Calculations on the reaction iPr-amd* → CH3CH(CH2)NC(CH3)NCH(CH3)CH3* + H* on Ni/Si-terminated NiSi(010) (axes b < a < c) (iPr-amd: N,N'-diisopropylacetamidinate) with rev-vdW-DF2 (remark: not checked against measurements) yield a surface reaction energy ΔE, each adsorbate in its own cell of -0.49 eV.